{"formula": "Sn2As3P", "sg": "Imm2", "xc": "HSE06", "calculated Eg^dir [eV]": 1.76, "calculated density [g/cm³]": 4.91}
{"formula": "Cu2Ba3O5", "sg": "Immm", "xc": "r²SCAN+U", "rigidity modulus [GPa]": 47, "Young's modulus E [GPa]": 121}